DFT results

compound & symmetry & system & functional & result \\
\hline
FeCoCsO$_{4}$ & I$\bar{4}$, No. 82 & - & r2SCAN meta-GGA & mass density 3.75 g/cc; formation energy with respect to competing phases 27 meV per atom; crystal binding energy relative to isolated atoms 4.59 eV per atom \\
KTl2Ag3S3 & R-3c & gap: HSE06, wavelength: 2000, thickness: 500 & r²SCAN+rVV10 with independent particles and HSE06's gap, at long wavelengths & long-wavelength refractive index (IPA) 2.86; Δn(ω→0) in the IPA 0.197 \\